We ran r2SCAN+rVV10 on a hexagonal CdSe (112̄0)/BeS (110) stack and found that its work of separation (WoS) is 0.20 J m-2, its shortest interatomic distance across the interface is 2.45 Å and its interfacial dipole is -0.39 eV.
When P-3m1 Ti2O(01-11) on P-3m1 SrMg2N2(10-11) is calculated with r2SCAN+rVV10 (remark: this method failed a lab check: work of separation), the work of separation (WoS) is 1.00 J m-2.
We ran r2SCAN+rVV10 on a Si₂N₂O (110)/InSe (0001) (P6̄m2) stack and found that its work of separation (WoS) is 0.43 J m-2, its shortest interatomic distance across the interface is 2.51 Å and its interfacial dipole is 1.30 eV.
When a Pt (111) coating on Nb₂O₅ (100) is calculated with r2SCAN+rVV10 (remark: this method failed a lab check: a work of adhesion's change between two substrates), the interfacial cleavage energy is 0.87 J m-2, the work of adhesion (capped at twice the metal surface energy) is 0.87 J m-2 and the equilibrium wetting angle θeq is 126 deg.
When a CuZn (110) coating on YAlO₃ (100) is calculated with r2SCAN+rVV10 (remark: this method failed a lab check: a work of adhesion's change between two substrates), the interfacial cleavage energy is 1.16 J m-2, the work of adhesion (capped at twice the metal surface energy) is 1.16 J m-2 and the equilibrium wetting angle θeq is 106 deg.
When a NiSb₂ (010)/Ta₂Ni (211) stack is calculated with r2SCAN+rVV10, the work of separation (WoS) is 2.99 J m-2, the shortest interatomic distance across the interface is 2.42 Å and the ΔΦ (NiSb₂ relative to Ta₂Ni) is 0.50 eV.
When a HgIn (011̄2)/OsP₂ (010) stack is calculated with r2SCAN+rVV10 (remark: this method failed a lab check: work of separation), the work of separation (WoS) is 1.39 J m-2.
When an InGaSb₂ (112) [zincblende (110)]/Gd₂O₃ (110) stack is calculated with r2SCAN+rVV10, the work of separation (WoS) is 0.55 J m-2, the shortest interatomic distance across the interface is 2.12 Å and the interfacial dipole is 1.18 eV.
When a Ni₃Se₂ (112̄0)/LiOH (001) stack is calculated with r2SCAN+rVV10 (remark: this method failed a lab check: work of separation), the work of separation (WoS) is 0.59 J m-2.
When P-3c1 Mg4Nb2O9(0001) on P63/mmc LiNbO2(0001) is calculated with r2SCAN+rVV10, the work of separation (WoS) is 2.56 J m-2, the shortest interatomic distance across the interface is 1.97 Å and the interfacial dipole is 1.07 eV.
When a Pd (110)/BP (110) stack is calculated with r2SCAN+rVV10 (remark: this method failed a lab check: work of separation), the work of separation (WoS) is 3.00 J m-2.
We ran r2SCAN+rVV10 on a NiSi₂ (110)/RbCaF₃ (110) stack (remark: this method failed a lab check: work of separation) and found that its work of separation (WoS) is 0.58 J m-2.